Crystal & System & Method & Remark & Zinc-67 quadrupolar coupling C_Q [MHz] & Quadrupolar asymmetry parameter η$_Q$ \\
\hline
non-crystalline InGaZnO$_4$ formed by cooling at 270 kelvin per picosecond & Zn atom (bonded to 4 O; 3.82 Å from the defect) at an O vacancy (charge +2; the missing O was bonded to 2 In and 1 Ga; nearest metals In at 2.6 Å, In at 2.6 Å, Zn at 2.8 Å, In at 2.9 Å and Ga at 3.1 Å) & DFT (r2SCAN) & such values missed their lab check; a learned potential made the glass & 42.9 & 0.42 \\